Simulation summary

Task: estimate the optB88-vdW result for Sr2In2O5 [Ima2] (on the lattice of Ba2In2O5) (remark: doubtful).
Answer: hole mass (harmonic mean over directions) 0.777 m_e